Simulation summary

ωB97M-V/SMD//B3LYP-D4 run on the first transition state in the aqueous cleavage of the Hf-O bond of HfF3-OHf(OH)3 (a cluster model of HfO2) by H2O2 (keeping its O-O bond), 3 further explicit waters, etchant at 1 mol/L, a path on which the metal first binds the new group; at this point: Hf-O forms finished: Hf(central)–O(leaving) Wiberg index = 0.49, q_IAO(central Hf) = 1.96 e, IAO partial charge of the leaving oxygen atom = -0.82 e, Wiberg bond index of the forming Hf–O bond = 0.03
ωB97M-V/SMD//B3LYP-D4 run on transition state 2 of the aqueous-phase Hf(OH)3-OHf(OH)3 + H3PO4 reaction (Hf–O scission, cluster model of HfO2), 2 further explicit waters, etchant at 1 mol/L, a path on which the metal first binds the new group; at this point: H transfer finished: Hf(central)–O(leaving) Wiberg index = 0.82, q_IAO(central Hf) = 1.73 e, IAO partial charge of the leaving oxygen atom = -0.83 e